With EAM (force field), we obtain for Fe1 Ni3 Ti4 in P4/mmm an elastic constant C44 of 92.73 GPa, a Poisson's ratio (Hill average) of 0.343, a longitudinal speed of sound in a polycrystal of 5.588 km/s, a transverse speed of sound in a polycrystal of 2.730 km/s and an elastic Debye temperature of 377.7 K.
With PET-MAD-S 1.6 (machine-learned potential), we obtain for Li1 Pd1 Sr2 in P4/mmm an elastic constant C44 of 11.50 GPa, a Poisson's ratio (Hill average) of 0.280, a longitudinal speed of sound in a polycrystal of 3.144 km/s, a transverse speed of sound in a polycrystal of 1.739 km/s and an elastic Debye temperature of 184.9 K.
With PET-OMat-S (machine-learned potential), we obtain for V5Mo4 in P-3m1 (on the lattice of Nb5Mo4) an elastic constant C44 of 41.81 GPa, a Poisson's ratio (Hill average) of 0.381, a longitudinal speed of sound in a polycrystal of 4.218 km/s, a transverse speed of sound in a polycrystal of 1.853 km/s and an elastic Debye temperature of 241.9 K.
Calculations on S2 Sn1 Zn1 in P3m1 with rev-vdW-DF2 yield an elastic constant C44 of 11.00 GPa and a Poisson's ratio (Hill average) of 0.278.
Calculations on Au1 Ga5 Ru4 in P4/mmm with PET-MAD-S 1.6 (machine-learned potential) yield an elastic constant C44 of 48.47 GPa, a Poisson's ratio (Hill average) of 0.327, a longitudinal speed of sound in a polycrystal of 4.752 km/s, a transverse speed of sound in a polycrystal of 2.411 km/s and an elastic Debye temperature of 333.7 K.
Calculations on Ag2TlO4 in I41/a with MACE-MPA-0 (machine-learned potential) yield an elastic constant C44 of 27.32 GPa, a Poisson's ratio (Hill average) of 0.360, a longitudinal speed of sound in a polycrystal of 3.978 km/s, a transverse speed of sound in a polycrystal of 1.859 km/s and an elastic Debye temperature of 262.6 K.
With SevenNet-0+D3(BJ) (machine-learned potential), we obtain for Bi1 In2 P1 in P-4m2 (remark: doubtful: it relaxed to a cell whose proportions differ from the given one's by over 8%) an elastic constant C44 of 7.18 GPa, a Poisson's ratio (Hill average) of 0.411, a longitudinal speed of sound in a polycrystal of 2.878 km/s, a transverse speed of sound in a polycrystal of 1.117 km/s and an elastic Debye temperature of 119.3 K.
With PET-OMat-S (machine-learned potential), we obtain for Ag1 Al3 Ba2 In4 in P-4m2 an elastic constant C44 of 3.92 GPa and a Poisson's ratio (Hill average) of 0.387.
Calculations on CdInSbS in R3m with MACE-MPA-0 (machine-learned potential) yield an elastic constant C44 of 14.52 GPa, a Poisson's ratio (Hill average) of 0.334, a longitudinal speed of sound in a polycrystal of 3.575 km/s, a transverse speed of sound in a polycrystal of 1.787 km/s and an elastic Debye temperature of 189.5 K.
Calculations on Ge1 In1 P1 in P3m1 with PET-OMat-S (machine-learned potential) yield an elastic constant C44 of 29.51 GPa, a Poisson's ratio (Hill average) of 0.251, a Vickers hardness (empirical estimate) of 5.074 GPa, a longitudinal speed of sound in a polycrystal of 4.632 km/s, a transverse speed of sound in a polycrystal of 2.672 km/s and an elastic Debye temperature of 299.4 K.
Calculations on cubic Laves phase TaCo2 with DFT-r2SCAN yield an elastic constant C44 of 126.2 GPa, a largest spin moment on one atom of 1.502 μB, a Poisson's ratio (Hill average) of 0.304, a longitudinal speed of sound in a polycrystal of 5.355 km/s, a transverse speed of sound in a polycrystal of 2.841 km/s and an elastic Debye temperature of 403.8 K.
Calculations on LiHfRhPb in F-43m with DFT-r2SCAN yield an elastic constant C44 of 78.18 GPa, a Poisson's ratio (Hill average) of 0.305, a longitudinal speed of sound in a polycrystal of 4.141 km/s, a transverse speed of sound in a polycrystal of 2.193 km/s and an elastic Debye temperature of 283.2 K.
With MACE-MPA-0 (machine-learned potential), we obtain for Al5 As3 Bi3 In1 in P3m1 (same cell size and shape as InAl5As3Sb3) an elastic constant C44 of 17.03 GPa, a Poisson's ratio (Hill average) of 0.377, a longitudinal speed of sound in a polycrystal of 4.065 km/s, a transverse speed of sound in a polycrystal of 1.809 km/s and an elastic Debye temperature of 201.3 K.
Calculations on Be2 S5 Zn3 in R3m with PET-MAD-S 1.6+D3(BJ) (machine-learned potential) yield an elastic constant C44 of 38.66 GPa, a Poisson's ratio (Hill average) of 0.281, a longitudinal speed of sound in a polycrystal of 6.285 km/s, a transverse speed of sound in a polycrystal of 3.467 km/s and an elastic Debye temperature of 445.2 K.
With PET-OMat-S (machine-learned potential), we obtain for Nb10 Si7 in P-31m an elastic constant C44 of 87.22 GPa, a Poisson's ratio (Hill average) of 0.264, a longitudinal speed of sound in a polycrystal of 6.845 km/s, a transverse speed of sound in a polycrystal of 3.876 km/s and an elastic Debye temperature of 506.6 K.
Calculations on Cr1 Gd2 O6 in I-42m with CHGNet 0.3.0 (machine-learned potential) yield an elastic constant C44 of 0.44 GPa and a Poisson's ratio (Hill average) of 0.449.
With EAM (force field), we obtain for Ag5Al4 in Immm an elastic constant C44 of 39.53 GPa, a Poisson's ratio (Hill average) of 0.373, a longitudinal speed of sound in a polycrystal of 4.530 km/s, a transverse speed of sound in a polycrystal of 2.037 km/s and an elastic Debye temperature of 267.4 K.
Calculations on Ba1 Ge2 in P6/mmm with MACE-MPA-0 (machine-learned potential) yield an elastic constant C44 of 25.01 GPa and a Poisson's ratio (Hill average) of 0.358.
Calculations on Be1 Hg3 S2 Te2 in R3m with SG4 yield an elastic constant C44 of 11.33 GPa, a Poisson's ratio (Hill average) of 0.368, a longitudinal speed of sound in a polycrystal of 3.153 km/s, a transverse speed of sound in a polycrystal of 1.439 km/s and an elastic Debye temperature of 161.8 K.
With SevenNet-l3i5 (machine-learned potential), we obtain for Cr6 Mo1 Nb1 in P4/mmm an elastic constant C44 of 43.37 GPa, a Poisson's ratio (Hill average) of 0.413, a longitudinal speed of sound in a polycrystal of 6.238 km/s, a transverse speed of sound in a polycrystal of 2.396 km/s and an elastic Debye temperature of 344.7 K.
With SevenNet-l3i5 (machine-learned potential), we obtain for Mn1 O6 Sr1 Te1 in P312 an elastic constant C44 of 33.57 GPa, a Poisson's ratio (Hill average) of 0.296, a longitudinal speed of sound in a polycrystal of 5.450 km/s, a transverse speed of sound in a polycrystal of 2.935 km/s and an elastic Debye temperature of 405.0 K.
With MACE-MPA-0 (machine-learned potential), we obtain for Fe3 Hf1 Ta2 in P4/mmm an elastic constant C44 of 72.31 GPa, a Poisson's ratio (Hill average) of 0.314, a longitudinal speed of sound in a polycrystal of 4.538 km/s, a transverse speed of sound in a polycrystal of 2.365 km/s and an elastic Debye temperature of 322.0 K.
With MACE-MPA-0 (machine-learned potential), we obtain for Ag6 Ca1 Sb2 in P4/mmm an elastic constant C44 of 3.87 GPa, a Poisson's ratio (Hill average) of 0.430, a longitudinal speed of sound in a polycrystal of 2.943 km/s, a transverse speed of sound in a polycrystal of 1.032 km/s and an elastic Debye temperature of 124.3 K.
With PET-OMat-S (machine-learned potential), we obtain for LiZr3C2 in P63/mmc an elastic constant C44 of 9.87 GPa and a Poisson's ratio (Hill average) of 0.284.
With vdW-DF3-opt1, we obtain for Ag1 Au1 Cs2 S2 in P-6m2 an elastic constant C44 of 16.78 GPa, a Poisson's ratio (Hill average) of 0.322, a longitudinal speed of sound in a polycrystal of 3.143 km/s, a transverse speed of sound in a polycrystal of 1.611 km/s and an elastic Debye temperature of 176.3 K.
With PET-MAD-S 1.6 (machine-learned potential), we obtain for As4 Zr5 in P63/mcm an elastic constant C44 of 57.05 GPa, a Poisson's ratio (Hill average) of 0.286, a longitudinal speed of sound in a polycrystal of 5.278 km/s, a transverse speed of sound in a polycrystal of 2.891 km/s and an elastic Debye temperature of 359.8 K.
With PET-OMat-S (machine-learned potential), we obtain for CsFe2Sb2 in I4/mmm (remark: doubtful: it relaxed to a cell whose proportions differ from the given one's by over 8%) an elastic constant C44 of 20.29 GPa, a Poisson's ratio (Hill average) of 0.283, a longitudinal speed of sound in a polycrystal of 2.862 km/s, a transverse speed of sound in a polycrystal of 1.574 km/s and an elastic Debye temperature of 175.8 K.
Calculations on As5 Ga1 In4 in R-3m with MACE-MPA-0 (machine-learned potential) yield an elastic constant C44 of 36.09 GPa, a Poisson's ratio (Hill average) of 0.313, a longitudinal speed of sound in a polycrystal of 3.902 km/s, a transverse speed of sound in a polycrystal of 2.034 km/s and an elastic Debye temperature of 240.0 K.
With DFT-r2SCAN, we obtain for In1 La2 Pt2 in P4/mbm an elastic constant C44 of 38.46 GPa, a Poisson's ratio (Hill average) of 0.343, a longitudinal speed of sound in a polycrystal of 3.514 km/s, a transverse speed of sound in a polycrystal of 1.719 km/s and an elastic Debye temperature of 197.1 K.
With DFT-r2SCAN, we obtain for AgTlTe2 in I-42d (on the lattice of AgInTe2) an elastic constant C44 of 17.15 GPa, a Poisson's ratio (Hill average) of 0.380, a longitudinal speed of sound in a polycrystal of 2.966 km/s, a transverse speed of sound in a polycrystal of 1.307 km/s and an elastic Debye temperature of 135.5 K.
Calculations on C5 Hf2 Nb2 W1 in R3m with MACE-MPA-0 (machine-learned potential) yield an elastic constant C44 of 213.6 GPa, a Poisson's ratio (Hill average) of 0.260, a longitudinal speed of sound in a polycrystal of 7.110 km/s, a transverse speed of sound in a polycrystal of 4.047 km/s and an elastic Debye temperature of 591.5 K.
Calculations on Cu1 Pd2 Ta1 in P4/mmm with PET-OMat-S (machine-learned potential) yield an elastic constant C44 of 99.76 GPa, a Poisson's ratio (Hill average) of 0.325, a longitudinal speed of sound in a polycrystal of 4.568 km/s, a transverse speed of sound in a polycrystal of 2.324 km/s and an elastic Debye temperature of 314.2 K.